According to DFT (LDA), rutile-structured TiO2 with Ti-site Te substitution (2 in 8 f.u.) (monodomain at 0 K under constant strain, modeled by a single stress-free quasirandom cell in Cm, axes of the ideal rutile parent with a ≤ b) (remark: the same calculation in r2SCAN+rVV10 missed its lab check; the cell is polar, so this may be a frozen ferroelectric's response; undoped rutile TiO2 comes out much too soft) has a b-axis relative permittivity between −1 and +1 MV/cm of 153, a field-induced polarization at 1 MV/cm along the b axis, for the stiffer field polarity of 12.65 μC cm⁻², a volumetric capacitive energy density at 1 MV cm⁻¹ along b, for the field sign giving the smaller induced polarization of 6.12 J/cm³, a b-axis polarization induced by a 1 MV/cm field of the softer polarity of 14.33 μC cm⁻² and an energy-storage density W at E = 1 MV/cm (E ∥ b, softer polarity) of 7.34 J/cm³.
According to DFT-PBEsol, an anatase cell of 8 TiO2 units with lanthanum replacing 1 of the titanium atoms and 1 H in the interstices (most stable configuration found, cell and ions fully relaxed, P1 symmetry, ideal anatase axes (a ≤ b), single-domain response at fixed strain, T = 0 K) (remark: the same calculation in r2SCAN+rVV10 missed its lab check; the cell is polar, so this may be a frozen ferroelectric's response) has an ε_r along a between E = −1 and +1 MV/cm of 58.9, a P_ind at 1 MV/cm along the less polarizable of +a and −a of 4.93 μC cm⁻², a stored energy density ∫E dP from 0 to 1 MV/cm along a, in the stiffer sense of 2.29 J/cm³, a P(1 MV/cm) − P(0) along a in the softer sense of 5.32 μC cm⁻² and an energy-storage density W at E = 1 MV/cm (E ∥ a, softer sense) of 2.49 J/cm³.